[DFT-r2SCAN] IrSbP (space group P21/c), (001) surface, 5.8 Å film: work function φ = 4.76 eV
[DFT-r2SCAN] hcp Co, (0001) surface, thickness t = 9.9 Å: work function φ = 4.99 eV [experiment: work function 5.2 eV (single crystal, (0001) face, angle-resolved photoemission)]
[DFT-PBEsol] Fe3Al (space group P63/mmc, #194), (10-11) surface, thickness t = 9.0 Å: work function φ = 4.28 eV
[BEEF-vdW] MgSc5Ni4 (space group P4/mmm, #123), (101) surface, thickness t = 12.4 Å: work function φ = 3.94 eV
[DFT-r2SCAN] ZrCuGa (space group F-43m, #216), (110) surface, thickness t = 8.4 Å: work function φ = 3.94 eV
[DFT-HSE06] Ni3AuSn6 (space group R-3m, #166), (11-20) surface, thickness t = 8.5 Å: work function φ = 4.57 eV
[TM] Cu2GeSeTe2 (space group Imm2, #44), (100) surface, thickness t = 8.5 Å: work function φ = 4.96 eV
[DFT (LDA)] Sc5GeTe4 (space group I4/m, #87), (100) surface, thickness t = 9.1 Å: work function φ = 3.64 eV